DFT results

- O vacancy occupied by a single H atom in amorphous In-Ga-Zn-O (In:Ga:Zn = 2:3:1), +1 charge state, H–Ga and H–In bond lengths 1.65 and 2.07 Å, shortest H···O distance 2.63 Å: r²SCAN (remark: a learned potential made the glass; this method's wavenumbers just missed their lab check) highest harmonic wavenumber of H 1642 cm-1, Bader charge of H -0.48 e
- pristine Mo(110), reaction MoO2Cl2 → MoO2Cl* + Cl* at a full inhibitor layer of isopropanol (bound by iPrOH → C3H7O* + ½ H2; 3.9 per nm²), 1.54 nm² supercell, gas pressure 10 Pa: transition-state theory on r2SCAN+rVV10 (remark: not checked against measurements; an upper limit; the inhibitors move aside, over an unknown barrier; with estimated vibrations) log10 of the net rate per site in s⁻¹, ignoring competing reactions (250 °C) 4.2, log10 of the net rate per site in s⁻¹, ignoring competing reactions (400 °C) 4.2, log10 of the net rate per site in s⁻¹, ignoring competing reactions (550 °C) 4.1
- amorphous-phase InGaZnO4, O atom (bonded to 1 Ga and 3 Zn; 2.94 Å from the defect) at an O vacancy holding one H (charge -1; as H on metal; the missing O was bonded to 1 In, 1 Ga and 1 Zn; nearest metals In at 1.6 Å, Ga at 1.7 Å, Zn at 2.5 Å, Zn at 2.7 Å and Ga at 3.7 Å): LAK on r2SCAN geometries (remark: such values missed their lab check; a learned potential made the glass; metals trap two of the electrons, and in HSE06 such forms are almost never as stable as charge +1) quadrupole coupling C_Q of ¹⁷O -2.02 MHz
- the aqueous cleavage of the Si-Si bond of SiH2F-SiH3 (a cluster model of silicon) by OH⁻, 3 further explicit waters, etchant at 1 mol/L, an alternative to the lowest path found, associative path: DLPNO-CCSD(T)/CBS//B3LYP-D4 plus ωB97M-V/SMD solvation (remark: this method missed its lab check; rough, as a constrained structure stands in for a saddle) Gibbs energy barrier at 25 °C (largest rise from the reactants or any minimum reached first) 39.1 kJ/mol
- gas-phase reaction Mo2O4I4 → 2 MoO2I2: ωB97M(2)//PBE0-D3(BJ) (remark: not checked against measurements) dissociation enthalpy at 298 K 29.6 kJ/mol
- La/Al co-doped SrTiO3 perovskite (1 La replacing Sr and 1 Al replacing Ti per 4 f.u.), lowest arrangement found, (110) film at -2% biaxial strain, space group Pm, pseudocubic axes a ≤ b: PBEsol on r2SCAN+rVV10 geometries (remark: this method missed its lab check; for one orientation of the dopants; its symmetry isn't settled) optical permittivity along a 5.73, optical permittivity along b 5.73, optical permittivity along c 5.68
- amorphous SiO2 on rutile SnO2(101), Sn atom (bonded to 6 O at 2.05 to 2.08 Å; 6.5 Å into the rutile SnO2 from the interface) in a stack: HSE06 (remark: one small model of the interface) intrinsic-atomic-orbital (IAO) charge of Sn (ground state) 1.77 e
- Mg-doped polar orthorhombic HfO2 (Pca2₁) with Mg on 3.12% of cation sites and charge-compensating vacancies on 1.56% of O sites, (001) thin film under +2% epitaxial strain, equal biaxial, one Hf31MgO63 SQS supercell, single-domain, Cartesian 1 along the longest lattice vector of the polar cell, 3 along +P with fluorite as the zero of polarization: LDA (remark: not checked against measurements) elastic constant C11 315 GPa, elastic constant C22 379 GPa, elastic constant C33 362 GPa, elastic constant C23 116 GPa, elastic constant C13 96 GPa, elastic constant C12 103 GPa
- gaseous ZrCl3(NHtBu)⁺, doublet, cation of: (tert-butylamido)trichlorozirconium: ωB97X-D3(BJ) largest Cl-Zr-N angle 110 degrees
- Si(001)-supported HfO2/SiO2 containing Al dopants, Si atom (bonded to 4 O at 1.61 to 1.62 Å; 2.9 Å into the amorphous SiO2 from the SiO2/HfO2 interface nearest the channel's upper face) in a stack: HSE06 ΔSCF (remark: atoms' shifts narrowly missed their lab check; one small model of the interface; the frozen core made Si's shifts 12% too large in test molecules; includes this model's interface dipole) core-level Si 2p binding-energy shift (relative to the mean line inside the Si) 3.48 eV
- gas-phase reaction MoOF3 → MoOF2 + F: ωB97M-V//PBE0-D3(BJ) in PySCF reaction enthalpy at 298 K 448.9 kJ/mol
- iridium in Fm-3m, interstitial Cl (Cl(i)) diffusion, in 1 bar HCl + 1 bar H2, dilute limit assumed, compound phases excluded: r2SCAN+rVV10 + harmonic transition-state theory on rescaled r2SCAN geometries and vibrations (remark: not checked against measurements; the small cell strains the interstitial, raising its energy; the small cell strains the saddle, raising its energy) log10 of the permeability in atoms/(m s) (100 °C) -136.0, log10 of the permeability in atoms/(m s) (400 °C) -67.8, log10 of the permeability in atoms/(m s) (800 °C) -36.1
- reaction Ru(CO)(NH3)(g) → Ru(NH3)(g) + CO(g): r2SCAN-D4//ωB97X-D3(BJ) (remark: not checked against measurements; a ground state's spin is unsure) bond dissociation energy at 0 K 3.22 eV
- amorphous WO3 surface bearing 4.1 OH groups per square nanometer, a model of the native oxide on W metal, reaction MoCp2H2 → MoH(C5H5)2* + H* (MoCp2H2 = bis(cyclopentadienyl)dihydridomolybdenum), 1.46 nm² surface unit cell: r2SCAN+rVV10 (remark: an unconfirmed saddle; one patch of a glass that a learned potential made) Bader charge of the reacting W atom at the transition state 2.77 e, Bader charge of the reacting O atom at the transition state -0.99 e, Bader charge of the reacting Mo atom at the transition state 1.49 e, Bader charge of the reacting H atom at the transition state -0.29 e
- 3C-SiC in F-43m, O on C's site next to P on Si's site, in its lowest form at each charge: DD-r2SCAN (remark: the pair may not be bound; not checked against measurements) lowest principal value of the elastic dipole (positive if it expands the crystal) (charge +3, Fermi level at the valence band top) -7.2 eV, middle principal value of the elastic dipole (positive if it expands the crystal) (charge +3, Fermi level at the valence band top) -7.2 eV, highest principal value of the elastic dipole (positive if it expands the crystal) (charge +3, Fermi level at the valence band top) 6.9 eV
- C_O close to the interface of the a-SiO2/a-InGaZnO4 heterostructure, model no. 2, depth in a-InGaZnO4 = 6.6 Å, relative to interface 1: HSE06 (remark: one site in one model; one charge is only metastable; the glass itself may hold the carrier; includes a wider rearrangement of the stack; this method missed its lab check) transition level above valence band of amorphous InGaZnO4 (+2/+1) 2.82 eV, transition level above valence band of amorphous InGaZnO4 (0/-1) 2.84 eV
- β-silicon nitride, N-site Sb (SbN), charge -2, on the N site with 3 Si at 1.73 to 1.74 Å, atom: Sb with 5 Si at 2.37 to 2.99 Å and 4 N at 2.71 to 2.99 Å, part of the defect: r²SCAN Bader charge of Sb (ground state) -0.12 e
- Ru(0001)-(2×2) with 0.25 ML of O in hcp sites, C atom (bonded to H, O and C) of intact adsorbed MeCHO, coverage = 0.99/nm2: r2SCAN ΔSCF on r2SCAN+rVV10 geometries (remark: not checked against measurements) core-level C 1s binding-energy shift (relative to C bonded to H, O and C in gaseous MeCHO, after adding the adsorbate-free surface's work function) -3.29 eV, initial-state part of the C 1s shift (relative to C bonded to H, O and C in gaseous MeCHO, after adding the adsorbate-free surface's work function) 1.75 eV, final-state (screening) part of the C 1s shift (relative to C bonded to H, O and C in gaseous MeCHO, after adding the adsorbate-free surface's work function) -5.04 eV
- InBr⁺ formation from gas-phase InFBr (e⁻ + InFBr → InBr⁺ + F + 2e⁻): r2SCAN-D4//ωB97X-D3(BJ) (remark: not checked against measurements) thermochemical threshold energy at 0 K 12.11 eV
- gaseous Sn(OtBu)2, name: bis(tert-butoxo)tin: ωB97M-V without VV10//ωB97X-D3(BJ) (remark: not checked against measurements) mean static electronic polarizability 22.3 Å³
- one F atom replacing one O atom in amorphous In-Ga-Zn oxide (In:Ga:Zn atomic ratio 5:1:6), charge -1, as a fluoride ion, with two electrons trapped near it, with F bonded to In at 2.16 Å, In at 2.30 Å, In at 2.30 Å: r²SCAN (remark: a learned potential made the glass; in a larger cell the conduction band may take its electrons) highest harmonic wavenumber of the defect's atoms, with the host held 362 cm-1, Bader charge of that F -0.81 e
- dissociative electron attachment to gas-phase MnO2Cl yielding O⁻ and MnOCl: r2SCAN-D4//ωB97X-D3(BJ) (remark: not checked against measurements; a ground state's spin is unsure) thermochemical threshold energy at 0 K 3.20 eV
- amorphous form of HfF4, reaction Hf* + 4 F* + 3 C2H6(g) → Hf vacancy + HfF(C2H5)3(g) + 3 HF(g) at a top Hf atom (originally bonded to 6 F), surface unit cell of 1.39 nm²: RPBE//r2SCAN+rVV10 (remark: r2SCAN+rVV10 missed its lab check on which materials etch; one site of one small amorphous model) overall reaction energy per atom removed 8.19 eV
- the reaction SiHCl* → SiCl* + H* on Cu(111): RPBE//rev-vdW-DF2 activation barrier from the adsorbed reactant 0.25 eV
- amorphous HfOF2, reaction Hf* + 4 F* + 2 CH4(g) → Hf vacancy + HfF2(CH3)2(g) + 2 HF(g) at a top Hf atom (originally bonded to 6 F), 1.39 nm² cell: RPBE//r2SCAN+rVV10 (remark: r2SCAN+rVV10 missed its lab check on which materials etch; one site of one small amorphous model) overall reaction energy per atom removed 5.31 eV
- slab model of the monoclinic HfO2 (111) surface (P21/c, free-standing, 5 cation layers), HCl adsorbed on both faces, 3 per 49 Å² on each: r2SCAN+rVV10 (remark: not checked against measurements) surface energy (mean of both faces, relative to the crystal and free HCl at 0 K) 0.19 J/m², energy relative to the bulk monoclinic (P21/c) phase and free HCl at 0 K 57.9 meV per cation, energy change from the bare film (per HCl taken up, negative if favorable) -1.556 eV
- aqueous cleavage of the Si-Ge bond of Si(OSiH3)2(GeH3)-GeH3 (a cluster model of SiGe under its native oxide) by water, microsolvated by 3 additional waters, in pure water, direct adduct-free channel: ωB97M-V/C-PCM//B3LYP-D4 (remark: this method missed its lab check) Gibbs energy of the reactant complex relative to the separated reactants (25 °C) 36.8 kJ/mol, Gibbs energy of the first transition state relative to the separated reactants (Si-O forms, Si-Ge breaks and H transfer, 25 °C) 81.0 kJ/mol, Gibbs energy of the intermediate relative to the separated reactants (with the bond broken and a new group on the center, 25 °C) 58.9 kJ/mol, Gibbs energy of the product complex relative to the separated reactants (25 °C) -80.7 kJ/mol
- free pair of neutral magnesium and potassium atoms, lowest-energy spin-unrestricted solution found: scalar-relativistic r2SCAN expectation value of S² (0.125 Å apart) 0.75, expectation value of S² (0.15 Å apart) 0.75, expectation value of S² (0.2 Å apart) 0.75, expectation value of S² (0.25 Å apart) 0.75, expectation value of S² (0.3 Å apart) 0.75, expectation value of S² (0.35 Å apart) 0.75
- clean (2×1)-reconstructed Si0.5Ge0.5(001) under −2.0% epitaxial strain, matched to Si, reaction AsH3(g) → AsH2* + H* (dissociative adsorption) at the two atoms of one dimer (bare Si and bare Si), surface cell area 2.36 nm²: r2SCAN+rVV10 (remark: one random arrangement of the alloy) length of the new As-Si bond in the product 2.38 Å, length of the new H-Si bond in the product 1.49 Å
- appearance of O⁺ from gaseous HfOF2 under electron impact (co-products: HfF2 + 2 e⁻): ωB97M-V//ωB97X-D3(BJ) (remark: not checked against measurements; the spin-orbit correction may lower a closed shell slightly too much) thermochemical threshold energy at 0 K 20.51 eV
- magnesium oxide, Mg-site Hg (HgMg), lowest-energy configuration for each charge state: HSE06 (remark: not checked against measurements) transition level above valence band (+1/0) 1.00 eV, pressure coefficient of the transition level's height above the valence band (+1/0) 9 meV/GPa, pressure coefficient of the transition level's depth below the conduction band (+1/0) 56 meV/GPa
- bare Co(0001) surface, C atom (in C2H5S; bonded to 3 H and C) of the adsorbed product of the step EtSH → SEt* + H* (EtSH dissociates at a bond to H), coverage = 1.19/nm2: PBEsol ΔSCF on r2SCAN+rVV10 geometries (remark: its lab check passed, but had no case like this; the product may have lower forms; the hole is probably overscreened in this small cell) core-level C 1s binding energy (from the Fermi level, calibrated to one measured line) 284.76 eV